Computed values

We ran r²SCAN+rVV10 with HSE06 band edges on rhombohedral KDyS$_{2}$ (10$\bar{1}$4)/cubic InP (110) (remark: 4f levels left out) and found that its E$_{v}$(film) - E$_{v}$(substrate) is -1.33 eV and its E$_{c}$(film) - E$_{c}$(substrate) is 0.445 eV.
When Te1 Zr3 (Amm2) is calculated with r2SCAN meta-GGA (remark: the magnetic order is undecided), the magnetic moment is 0.00 μB/atom.
We ran r²SCAN+rVV10 with HSE06 band edges on the MoSe$_{2}$/HfSeS vdW heterojunction and found that its E$_{c}$(top layer) - E$_{c}$(bottom layer) is 0.885 eV.
We ran r2SCAN meta-GGA on C4 Re1 W3 (P$\bar{6}$m2) and found that its D$_{calc}$ is 15.85 g/cm3, its decomposition energy (negative if stable) is 44 meV atom⁻¹, its E$_{coh}$ per atom is 7.84 eV atom⁻¹ and its density of states at the Fermi energy is 0.16 per eV per atom.
When a film of Ru on BAs (110) is calculated with r²SCAN with HSE06 band edges (remark: this method failed a lab check: a barrier's change between two contacts on one III–V crystal; this method failed a lab check: a barrier's change between two nitrides or other such compounds on Si or Ge), the Schottky barrier Φ$_{n}$ is 1.26 eV and the Schottky barrier Φ$_{p}$ is 0.497 eV.
We ran r²SCAN+rVV10 with HSE06 band edges on cubic ZnS (110) contacted by orthorhombic Mo$_{2}$C (010) (remark: this method failed a lab check: a barrier's change between two metals on one substrate) and found that its Schottky barrier Φ$_{n}$ is 1.21 eV and its Schottky barrier Φ$_{p}$ is 2.19 eV.
When V2ReCo (P4/mmm) is calculated with r2SCAN meta-GGA, the atomic volume is 13.0 Å^3/atom.
When TaN (10$\bar{1}$1) (P$\bar{6}$m2) with a hexagonal WC (10$\bar{1}$1) overlayer, fit 2 is calculated with r²SCAN+rVV10, the work of separation is 6.92 J/m^2, the shortest interfacial contact distance is 2.18 angstrom and the ΔΦ (film relative to the substrate) is -0.0707 eV.
We ran r²SCAN+rVV10 on hexagonal AlN (0001)A with a hexagonal Ta$_{4}$AlC$_{3}$ (0001) overlayer and found that its shortest interfacial contact distance is 2.08 angstrom and its potential step due to the interface dipole is -0.0195 eV.
We ran r²SCAN+rVV10 on the ML GaSe/1T-TaS$_{2}$ interface and found that its ideal work of separation (unrelaxed) is 0.260 J/m^2, its interfacial spacing is 3.34 angstrom, its WF of the contact is 5.19 eV and its vacuum level with the sheet relative to that without it is -0.103 eV.
When the ZnMgSe (75% Zn)–InAlP (62.5% In) heterointerface, pseudomorphic on In$_{0.9375}$Ga$_{0.0625}$P(110) is calculated with HSE06+SOC, the E$_{v}$(first layer) - E$_{v}$(second layer) is -0.546 eV, the calculated bandgap of the first layer is 2.27 eV and the calculated bandgap of the second layer is 1.87 eV.
We ran r²SCAN+rVV10 on cubic SrTiO$_{3}$ (100) with a L21 Co$_{2}$FeAl (100) overlayer, fit 2 and found that its shortest interfacial contact distance is 1.89 angstrom and its potential step due to the interface dipole is -0.268 eV.
We ran HSE06+SOC on the InAlAs (75% In)–InGaSb (18.75% In) heterointerface, pseudomorphic on In$_{0.75}$Al$_{0.25}$As(001) and found that its E$_{c}$(second layer) - E$_{c}$(first layer) is 0.584 eV, its E$_{v}$(first layer) - E$_{v}$(second layer) is -0.933 eV, its calculated bandgap of the first layer is 0.851 eV and its calculated bandgap of the second layer is 0.502 eV.
When NH4NaLi2Lu3Be2F17 (R3) is calculated with HSE06 hybrid DFT, the calculated E$_{g}$^dir is 8.92 eV.
Experimentally, W on Ge has a Schottky barrier for electrons of 0.48 eV (300 K, n-type). When a film of W on Ge (110) is calculated with r²SCAN with HSE06 band edges, the Schottky barrier Φ$_{n}$ is 0.488 eV and the Schottky barrier Φ$_{p}$ is 0.165 eV.
We ran r2SCAN meta-GGA on Cu2 O5 S2 Sc2 Sr3 (I4/mmm) and found that its magnetic moment is 0.00 μB/atom.
When the HfSeS/PtTeSe vdW heterojunction is calculated with HSE06 with r²SCAN's spin-orbit shift, the calculated bandgap of the bottom layer is 1.13 eV and the calculated bandgap of the top layer is 1.41 eV.
When trigonal CaO$_{2}$H$_{2}$ (0001)/cubic CdTe (111)B is calculated with r²SCAN+rVV10 with HSE06 band edges, the E$_{v}$(film) - E$_{v}$(substrate) is -3.02 eV and the E$_{c}$(film) - E$_{c}$(substrate) is 1.83 eV.
We ran r²SCAN+rVV10 with HSE06 band edges on cubic ZnS (110) contacted by orthorhombic Cu$_{3}$Sn (100) (remark: this method failed a lab check: a barrier's change between two metals on one substrate) and found that its Schottky barrier Φ$_{n}$ is 1.39 eV and its Schottky barrier Φ$_{p}$ is 2.02 eV.
When Al1 Ni4 Th1 (131) (Cmmm) (no spin) is calculated with r2SCAN meta-GGA, the γ$_{surf}$ is 1.88 J/m^2.
When Pnma YAlO3(100) on Pca21 ZrO2(100), fit 3 is calculated with r²SCAN+rVV10 with HSE06 band edges, the E$_{v}$(film) - E$_{v}$(substrate) is -0.200 eV and the E$_{c}$(film) - E$_{c}$(substrate) is 1.65 eV.
We ran r²SCAN with HSE06 band edges on the ZrO$_{2}$–TiSi$_{3}$ interface (remark: a learned potential made the glass; doubtful) and found that its Schottky barrier Φ$_{p}$ is 3.88 eV.
We ran r2SCAN meta-GGA on Al3 Ir2 Ni1 Y3 (21$\bar{3}$1) (P$\bar{6}$2m) (no spin) and found that its γ$_{surf}$ is 1.54 J/m^2.
When rhombohedral CsICl$_{2}$ (11$\bar{2}$0)/monoclinic Zn$_{3}$Mo$_{2}$O$_{9}$ (001) is calculated with r²SCAN+rVV10 with HSE06 band edges, the E$_{v}$(film) - E$_{v}$(substrate) is 0.361 eV and the E$_{c}$(film) - E$_{c}$(substrate) is -0.838 eV.